At the HSE level, BaSr₂MgAg₂ in I4mm shows a volume of 34.6 Å³/atom.